DFT results

With HSE06 on r2SCAN geometries, we obtain for an O atom (bonded to 2 In and 1 Zn; 3.45 Å from the defect) at an O vacancy (charge 0; the missing O was bonded to 2 In and 2 Zn; nearest metals Zn at 1.8 Å, In at 1.9 Å, Zn at 2.2 Å, In at 2.5 Å and In at 2.9 Å) in amorphous In-Ga-Zn oxide (In:Ga:Zn = 2:1:2) (remark: such values missed their lab check; a learned potential made the glass; it may ionize in a larger cell) a quadrupole coupling C_Q of ¹⁷O of 4.09 MHz.
With r2SCAN meta-GGA, we obtain for an O atom (bonded to 3 In; 2.77 Å from the defect) at interstitial H (charge -1; as H on metal; nearest metals In at 1.8 Å, In at 2.7 Å, In at 2.7 Å, In at 3.1 Å and In at 3.1 Å) in amorphous In-Ga-Zn-O (In:Ga:Zn = 10:1:1) (remark: such values missed their lab check; a learned potential made the glass; usually not the lowest form at this charge) a quadrupole coupling C_Q of ¹⁷O of 4.87 MHz and a field-gradient asymmetry η of 0.82.